Computed values

crystal; space group; case; method; remark; result
unpassivated W(110) surface; -; "reaction C5H5* → C5H4* + H* (ligand's decomposition on a metal; following CpH → C5H5* + H), 1.13 nm² simulation cell"; transition-state theory on r2SCAN+rVV10; -; "log10 of the rate constant of crossing the barrier in s⁻¹ (100 °C) 2.6; log10 of the rate constant of crossing the barrier in s⁻¹ (200 °C) 4.9; log10 of the rate constant of crossing the barrier in s⁻¹ (300 °C) 6.4; log10 of the rate constant of crossing the barrier in s⁻¹ (400 °C) 7.5"
gaseous Ta(NtBu)F2; -; name: (tert-butylimido)difluorotantalum; binary-encounter-Bethe (BEB) theory on G0W0 levels//ωB97X-D3(BJ); not checked against measurements; "electron-impact ionization rate coefficient (Maxwellian electrons, kT = 2 eV) 5.3e-16 m³/s; electron-impact ionization rate coefficient (Maxwellian electrons, kT = 3 eV) 4.1e-15 m³/s; electron-impact ionization rate coefficient (Maxwellian electrons, kT = 5 eV) 2.6e-14 m³/s; electron-impact ionization rate coefficient (Maxwellian electrons, kT = 10 eV) 1.4e-13 m³/s"
hydroxylated (0001) slab of wurtzite ZnO (bridging OH: 5.6 nm⁻²); -; "C atom (in C6H15InN; bonded to 2 H and 2 C) of the adsorbed product of the step O-H* + InMe2(dmp) → O-InMe(dmp)* + CH4 (dmp = 3-dimethylaminopropyl), at a coverage of 0.92/nm²"; PBEsol ΔSCF on r2SCAN+rVV10 geometries; "not checked against measurements; the slab has an unscreened polarization field; the product may have lower forms"; core-level C 1s binding-energy shift (relative to C bonded to 2 H and 2 C in gaseous InMe2(dmp)) -2.10 eV
InAs (F-43m) with Ca on 1.56% of the In sites (2.8×10²⁰ cm⁻³); -; periodic array of neutral dopants, at the undoped r2SCAN+rVV10 lattice, no spin-orbit coupling; DFT (r2SCAN); the same calculation in HSE06 missed its lab check; "calculated change in the band gap (undoped host with as many holes in jellium) 0.005 eV; rise of the absorption edge (undoped host with as many holes in jellium) 0.252 eV; optical effective mass (undoped host with as many holes in jellium) 0.470 m_e; unscreened plasma energy (undoped host with as many holes in jellium) 0.903 eV"
nitrogen vacancy near the SiO2/GaN(1-100) interface; -; depth 1.7 Å in GaN from interface 1, 4 Ga nearest neighbours; HISS; "one site in one model; one charge is only metastable; the same calculation in HSE06 missed its lab check"; transition level above valence band of GaN (-2/-3) 4.98 eV
OH/H-terminated Ge(100)-(2×1) (one of each per dimer, all OH on the same side of the dimer row); -; band of the Ge-O stretch of OH bonded to Ge (2 modes per cell) at the reacting site after the step O-H* + MoO2Cl2 → O-MoO2Cl* + HCl, slab model with a cell area of 1.3 nm²; r2SCAN+rVV10; the product may have lower forms; "mean length of the stretching bonds 1.831 Å; Cartesian force constant between the bond's two atoms (along the bond) 17.9 eV/Å²"
Ru; P63/mmc; cleavage through a sheet of Mn on Ru sites in the (0001) plane, 3.95 Mn per nm² or 1 per 4 primitive cells of the plane, neutral cell, cut between atomic planes 2.13 Å apart, with Mn in the crystal before cleaving; DFT (r2SCAN); r2SCAN probably overstates the clean faces' magnetism; "Bader charge of Mn 0.68 e; shortest Mn-Ru distance 2.646 Å; magnetic moment of Mn 3.08 μB; expansion normal to the sheet -0.05 Å"
P21/c Hf0.5Zr0.5O2 with 12.5% of the cations replaced by Pr, charge-balanced by O vacancies at 3.12% site concentration; -; fully relaxed, single Hf14Zr14Pr4O62 SQS; DFT (r2SCAN); not checked against measurements; "shortest edge of the pseudocubic cell 5.202 Å; middle edge of the pseudocubic cell 5.254 Å; longest edge of the pseudocubic cell 5.356 Å"
GaN:Li,Ta (16.7 and 16.7 cat%, respectively), layered hexagonal structure with the layers fixed flat; -; fully relaxed, single Ga32Li8Ta8N48 SQS; r2SCAN+rVV10; -; "effective coordination number of Ga 3.7; mean bond length of Ga 1.959 Å; effective coordination number of Li 4.1; mean bond length of Li 2.087 Å; effective coordination number of Ta 4.2; mean bond length of Ta 1.979 Å"
polar orthorhombic (Pca21) HfO2 with Al on 12.5% of the cation sites and compensating vacancies on 3.12% of the O sites; -; clamped to the polar phase's (111) plane at -2% biaxial strain, in its own lowest orientation, one quasi-random Hf28Al4O62 cell; DFT (LDA); not checked against measurements; "shortest edge of the pseudocubic cell 4.898 Å; middle edge of the pseudocubic cell 4.936 Å; longest edge of the pseudocubic cell 5.133 Å"
TiN(111) with a complete O monolayer in place of the next N and H on 33% of the O sites; -; reaction O-H* + AlMe3 → O-AlMe2* + CH4 (first ligand exchange), 0.93 nm² simulation cell; RPBE//r2SCAN+rVV10; r2SCAN+rVV10 missed its lab check on barriers; "activation barrier (from the adsorbed state) 0.23 eV; transition-state energy (relative to the separated reactants) -0.14 eV; reverse barrier (from the adsorbed products) 0.94 eV"
hexagonal La2O3; -; nearest-neighbor Ge_La–Y_La pair, charge 0, spin 1/2, about Cs symmetry, nucleus: La with 7 O at 2.37 to 2.83 Å, 3.87 Å from the atom with the most spin, mean of 2 alike; hybrid DFT (HSE06); this charge is never the stable one; "net spin on the atom (in its Voronoi cell) 0.004 electrons; net d spin on the atom (in its PAW sphere) 0.002 electrons; net f spin on the atom (in its PAW sphere) 0.001 electrons"
4H-SiC; -; nearest-neighbor F_C–Sc_Si pair, lowest-energy configuration for each charge state; hybrid DFT (HSE06); not checked against measurements; "relaxation volume (charge 0) 12.5 Å³; slope of the formation energy with tensile biaxial strain in the (001) plane (charge 0) -106 meV/%; slope of the formation energy with tensile strain under uniaxial stress along [100] (charge 0, minimum over orientations) -77 meV/%; slope of the formation energy with tensile strain under uniaxial stress along [100] (charge 0, maximum over orientations) 28 meV/%"
SiO2/Si0.5Ge0.5(001) interface with the Si0.5Ge0.5 strained to Si; -; Si dangling bond (backed by two Si and one Ge, a centre of the Pb family) near the interface, 0.9 Å into the Si0.5Ge0.5 from interface 1, total charge 0, reaction: Si• + HCl → Si-Cl + H; HISS; "one path at one site in one model; a route with other bond changes is lower; the released atom ends up bonded, not free; not checked against measurements"; energy of the transition state relative to the neutral dangling bond alone and HCl in the gas 1.28 eV
Al(CH3)BrCl* → Al(CH3)Br* + Cl* on the Al-terminated D0₂₃ ZrAl3(110) surface; -; -; rev-vdW-DF2; this method missed its lab check; "activation barrier from the adsorbed reactant 0.14 eV; energy of the transition state relative to the gas-phase reactant -1.85 eV"
Ca-substituted rocksalt BaO (2 Ca_Ba per 16-f.u. cell); -; one quasi-random cell, stress-free, space group Fmmm; r2SCAN+rVV10; "not checked against measurements; its symmetry isn't settled"; "effective coordination number of Ba 5.9; largest displacement of Ba from its ideal site 0.07 Å; largest displacement of O from its ideal site 0.20 Å"
ZrHfO4; Pc, monoclinic; nearest-neighbor C_O–La_Hf pair, polar orthorhombic phase, Hf and Zr in alternate (001) planes, charge 0, spin 1/2, on the O site with 2 Hf and 2 Zr at a mean 2.19 Å, about C1 symmetry, nucleus: O with 1 C at 1.40 Å, 1 Hf at 2.30 Å and 2 Zr at 2.30 Å, 1.4 Å from the atom with the most spin; r2SCAN on HSE06 geometries; "this charge is never the stable one; in a test radical the isotropic part was over 25% off the all-electron value"; "isotropic ¹⁷O hyperfine coupling a -25.4 MHz; axial ¹⁷O hyperfine coupling b (A∥ = a + 2b) -20.9 MHz"
wurtzite GaN; P63mc, hexagonal; nearest-neighbor F_N–Li_Ga pair, charge +1, spin 1/2, about Cs symmetry, nucleus: Ga with 4 N at 1.92 to 1.96 Å, 1.95 Å from the atom with the most spin, mean of 2 alike; hybrid DFT (HSE06); the isotropic part lacks core polarization; "principal ⁶⁹Ga hyperfine value (smallest in size) -91.7 MHz; principal ⁶⁹Ga hyperfine value (middle in size) -93.4 MHz; principal ⁶⁹Ga hyperfine value (largest in size) -93.7 MHz"
Si/C co-doped AlN (2.08% Si on metal sites, 2.08% C on anion sites) constrained to the flat-layered hexagonal geometry; -; fully relaxed, single Al47SiCN47 SQS; DFT (r2SCAN); the same calculation in HSE06 missed its lab check; calculated band gap (counting any defect levels) 3.90 eV
rock-salt AlN co-doped with 4.17 at.% Ga and 4.17 at.% La (cation basis); -; fully relaxed, single Al44Ga2La2N48 SQS; HSE06 on r2SCAN+rVV10 geometries; the same calculation in r2SCAN+rVV10 missed its lab check; energy relative to the wurtzite phase 432.3 meV per formula unit
reaction W((CH3)3CN)2(N(CH3)2)2(g) + 2 SiCl4(g) + 5 H2(g) → WSi2(s) + 2 CH3C(CH2)CH3(g) + 2 CH3NCH2(g) + 8 HCl(g) + 2 NH3(g); -; -; r2SCAN+rVV10//rev-vdW-DF2; this method missed its lab check, putting depositions too far uphill; "electronic reaction energy 8.07 eV; reaction free energy with each gas at 1 bar (200 °C) 3.20 eV; reaction free energy with each gas at 1 bar (300 °C) 2.21 eV; reaction free energy with each gas at 1 bar (400 °C) 1.23 eV"
amorphous 2:3:1 indium-gallium-zinc oxide; -; "O atom (bonded to 1 In and 2 Ga; 2.71 Å from the defect) at an O vacancy holding one H (charge +1; as H on metal; the missing O was bonded to 2 Ga and 1 Zn; nearest metals Ga at 1.7 Å, Ga at 1.7 Å, Zn at 2.6 Å, Ga at 3.5 Å and Zn at 3.5 Å)"; DFT (r2SCAN); "such values missed their lab check; a learned potential made the glass; includes a lasting rearrangement of the glass"; "quadrupole coupling C_Q of ¹⁷O 4.81 MHz; field-gradient asymmetry η 0.39"
unpassivated Au(111) surface; -; reaction AlMe3 → AlMe2* + Me* (dissociative adsorption), 1.16 nm² simulation cell; rev-vdW-DF2//r2SCAN+rVV10; r2SCAN+rVV10 missed its lab check on barriers; "activation barrier (from the adsorbed state) 0.05 eV; transition-state energy (relative to the separated reactants) -0.67 eV; reverse barrier 0.17 eV; overall barrier (largest rise from any state to a later one) 0.05 eV"
the reaction H2O2* → OOH* + H* on Rh(111) precovered with 3.0 PF3 per nm²; -; 1.01 nm² cell; harmonic transition-state theory on optB88-vdW//rev-vdW-DF2; "the same calculation in rev-vdW-DF2 missed its lab check on clean surfaces' barriers; only an estimate, as no saddle converged; further bonds break past the saddle"; "log10 of the forward rate constant in s⁻¹ (200 °C) 8.4; log10 of the forward rate constant in s⁻¹ (300 °C) 9.0; log10 of the forward rate constant in s⁻¹ (400 °C) 9.4"